The reaction Si-CH3 + H2S → Si-SH + CH4 of one molecule with one Si-CH3 bond in a-SiC:H (42 at.% H, Si40C44H60) (at one 1.87 Å bond picked for a low transition state, with the attacked Si bonded to 1 H and 3 C, and the leaving C to 3 H and 1 Si at angles of 107°, 112° and 114° to the bond, at the transition state) was studied in r2SCAN+rVV10 (remark: the glass is a bond-switching model), where its imaginary frequency ν‡ with the rest of the glass network frozen equals 200 cm⁻¹, its distance between the attacked Si and the leaving C equals 2.48 Å, its distance of the molecule's sulfur atom from the attacked silicon atom equals 3.14 Å, its internuclear distance r from the transferred H to the S of the attacking molecule equals 2.31 Å and its C(leaving)–H(transferred) distance equals 1.14 Å. The reaction Si-O + HCl → Si-Cl + H-O of one molecule with one Si-O bond in low-density amorphous SiO2 network (at one 1.62 Å bond picked for a low transition state, with the attacked Si bonded to 4 O, and the leaving O to 2 Si at an angle of 129° to the bond, at the transition state) was studied in r2SCAN+rVV10 (remark: the glass is a bond-switching model; the attacked bond doesn't fully break), where its imaginary frequency ν‡ with the rest of the glass network frozen equals 376 cm⁻¹, its distance between the attacked Si and the leaving O equals 1.75 Å, its distance of the molecule's chlorine atom from the attacked silicon atom equals 2.46 Å, its internuclear distance r from the transferred H to the Cl of the attacking molecule equals 1.63 Å and its O(leaving)–H(transferred) distance equals 1.14 Å. The reaction Ga-O + H2 → Ga-H + H-O of one molecule with one Ga-O bond in Ga2O3 (amorphous) (at one 1.92 Å bond picked as typical, with the attacked Ga bonded to 5 O, and the leaving O to 3 Ga at angles of 113° and 115° to the bond, at the transition state) was studied in r2SCAN+rVV10 (remark: a learned potential made the glass; reducing the cations instead may be far more favourable; a higher saddle may lie on the way), where its imaginary frequency ν‡ with the rest of the glass network frozen equals 591 cm⁻¹, its distance between the attacked Ga and the leaving O equals 2.65 Å, its Ga–H distance (attacked atom to the molecule's attacking atom) equals 1.75 Å, its d(H_attacking–H_transferred) equals 0.93 Å and its O(leaving)–H(transferred) distance equals 1.27 Å. The reaction Nb-O + CH3OH → Nb-OCH3 + H-O of one molecule with one Nb-O bond in amorphous Nb2O5 (at one 2.05 Å bond picked for a low transition state, with the attacked Nb bonded to 6 O, and the leaving O to 2 Nb at an angle of 135° to the bond, at the transition state) was studied in r2SCAN+rVV10 (remark: a learned potential made the glass; the attacked bond doesn't fully break), where its imaginary frequency ν‡ with the rest of the glass network frozen equals 464 cm⁻¹, its distance between the attacked Nb and the leaving O equals 2.32 Å, its distance of the molecule's oxygen atom from the attacked niobium atom equals 2.08 Å, its internuclear distance r from the transferred H to the O of the attacking molecule equals 1.36 Å and its O(leaving)–H(transferred) distance equals 1.09 Å. Within r2SCAN+rVV10, the reaction P-O + CH3OH → P-OCH3 + H-O of one molecule with one P-O bond in Si28B6P4O75 glass (a borophosphosilicate with Si, B and P in the atomic proportions 14:3:2) (at one 1.59 Å bond picked as typical, with the attacked P bonded to 4 O, and the leaving O to 1 P and 1 Si at an angle of 129° to the bond, at the transition state) (remark: the glass is a bond-switching model; other bonds change too; the highest of 3 saddles; the H passes by way of another atom; a higher saddle may lie on the way) is found to have an imaginary frequency ν‡ with the rest of the glass network frozen of 197 cm⁻¹, a distance between the attacked P and the leaving O of 2.36 Å, a distance of the molecule's oxygen atom from the attacked phosphorus atom of 1.56 Å, an internuclear distance r from the transferred H to the O of the attacking molecule of 3.27 Å and an O(leaving)–H(transferred) distance of 1.55 Å. Within r2SCAN+rVV10, the reaction Ta-N + H2 → Ta-H + H-N of one molecule with one Ta-N bond in Ta3N5 (amorphous) (at one 2.18 Å bond picked as typical, with the attacked Ta bonded to 6 N, and the leaving N to 3 Ta at angles of 92° and 95° to the bond, at the transition state) (remark: a learned potential made the glass; the attacked bond doesn't fully break) is found to have an imaginary frequency ν‡ with the rest of the glass network frozen of 975 cm⁻¹, a distance between the attacked Ta and the leaving N of 2.23 Å, a Ta–H distance (attacked atom to the molecule's attacking atom) of 2.05 Å, a d(H_attacking–H_transferred) of 0.95 Å and a N(leaving)–H(transferred) distance of 1.39 Å. The reaction Si-H + CH3OH → Si-OCH3 + H2 of one molecule with one Si-H bond in a-Si:H (10% H, H12Si108 cell) (at one 1.5 Å bond picked as typical, with the attacked Si bonded to H at 1.50, Si at 2.33, Si at 2.35 and Si at 2.48 Å, and the leaving H to 1 Si, at the transition state) was studied in r2SCAN+rVV10 (remark: a learned potential made the glass; other bonds change too; the highest of 2 saddles), where its imaginary frequency ν‡ with the rest of the glass network frozen equals 333 cm⁻¹, its distance between the attacked Si and the leaving H equals 2.09 Å, its distance of the molecule's oxygen atom from the attacked silicon atom equals 1.94 Å, its internuclear distance r from the transferred H to the O of the attacking molecule equals 0.99 Å and its distance between the leaving H and the transferred H equals 2.50 Å. Within r2SCAN+rVV10, the reaction Si-H + NH3 → Si-NH2 + H2 of one molecule with one Si-H bond in Si52N56H16 supercell representing Si-rich amorphous SiN:H with 13 at% H (at one 1.48 Å bond picked as typical, with the attacked Si bonded to H at 1.48, N at 1.75, N at 1.77 and Si at 2.41 Å, and the leaving H to 1 Si, at the transition state) (remark: the glass is a bond-switching model) is found to have an imaginary frequency ν‡ with the rest of the glass network frozen of 1313 cm⁻¹, a distance between the attacked Si and the leaving H of 1.84 Å, a distance of the molecule's nitrogen atom from the attacked silicon atom of 1.84 Å, an internuclear distance r from the transferred H to the N of the attacking molecule of 1.25 Å and a distance between the leaving H and the transferred H of 1.08 Å. The reaction Si-Si + H2 → Si-H + H-Si of one molecule with one Si-Si bond in amorphous SiO_x network with stoichiometry x = 1.5 (represented by Si44O66) (at one 2.36 Å bond picked for a low transition state, with the attacked Si bonded to 2 O and 2 Si, and the leaving Si to 2 O and 2 Si at angles of 97°, 115° and 117° to the bond, at the transition state) was studied in r2SCAN+rVV10 (remark: the glass is a bond-switching model; other bonds change too; the highest of 2 saddles), where its imaginary frequency ν‡ with the rest of the glass network frozen equals 833 cm⁻¹, its internuclear distance r(Si–Si), attacked atom to leaving atom equals 2.73 Å, its Si–H distance (attacked atom to the molecule's attacking atom) equals 2.43 Å, its d(H_attacking–H_transferred) equals 1.27 Å and its Si(leaving)–H(transferred) distance equals 1.68 Å. The reaction Si-C + CH3OH → Si-OCH3 + H-C of one molecule with one Si-C bond in amorphous SiOCN with 11% H (modelled as Si40O40N18C10H14) (at one 1.98 Å bond picked for a low transition state and for a low product, with the attacked Si bonded to 2 O, 1 N and 1 C, and the leaving C to 2 H and 2 Si at angles of 97°, 109° and 140° to the bond, at the transition state) was studied in r2SCAN+rVV10 (remark: the glass is a bond-switching model), where its imaginary frequency ν‡ with the rest of the glass network frozen equals 141 cm⁻¹, its distance between the attacked Si and the leaving C equals 2.40 Å, its distance of the molecule's oxygen atom from the attacked silicon atom equals 1.84 Å, its internuclear distance r from the transferred H to the O of the attacking molecule equals 1.00 Å and its C(leaving)–H(transferred) distance equals 2.01 Å. Within r2SCAN+rVV10, the reaction Si-H + HBr → Si-Br + H2 of one molecule with one Si-H bond in hydrogenated a-SiCN containing 21 atom % H (Si46N32C26H28 supercell) (at one 1.49 Å bond picked for a low transition state, with the attacked Si bonded to 1 H and 3 C, and the leaving H to 1 Si, at the transition state) (remark: the glass is a bond-switching model) is found to have an imaginary frequency ν‡ with the rest of the glass network frozen of 433 cm⁻¹, a distance between the attacked Si and the leaving H of 1.80 Å, a distance of the molecule's bromine atom from the attacked silicon atom of 3.21 Å, an internuclear distance r from the transferred H to the Br of the attacking molecule of 1.96 Å and a distance between the leaving H and the transferred H of 0.84 Å. Within r2SCAN+rVV10, the reaction Si-CH3 + HBr → Si-Br + CH4 of one molecule with one Si-CH3 bond in Si27C18O45H54 model of porous organosilicate glass (SiCOH) with two methyls for every three silicon atoms (at one 1.84 Å bond picked as typical, with the attacked Si bonded to 3 O and 1 C, and the leaving C to 3 H and 1 Si at angles of 110°, 111° and 112° to the bond, at the transition state) (remark: the glass is a bond-switching model) is found to have an imaginary frequency ν‡ with the rest of the glass network frozen of 113 cm⁻¹, a distance between the attacked Si and the leaving C of 2.42 Å, a distance of the molecule's bromine atom from the attacked silicon atom of 2.99 Å, an internuclear distance r from the transferred H to the Br of the attacking molecule of 2.18 Å and a C(leaving)–H(transferred) distance of 1.15 Å. The reaction Na-O + NH3 → Na-NH2 + H-O of one molecule with one Na-O bond in amorphous Na2Si2O5 (at one 2.2 Å bond picked for a low transition state and for a low product, with the attacked Na bonded to 3 O, and the leaving O to 1 Si and 2 Na at angles of 87° and 145° to the bond, at the transition state) was studied in r2SCAN+rVV10 (remark: a learned potential made the glass; other bonds change too), where its imaginary frequency ν‡ with the rest of the glass network frozen equals 210 cm⁻¹, its distance between the attacked Na and the leaving O equals 4.46 Å, its distance of the molecule's nitrogen atom from the attacked sodium atom equals 2.38 Å, its internuclear distance r from the transferred H to the N of the attacking molecule equals 3.56 Å and its O(leaving)–H(transferred) distance equals 0.97 Å.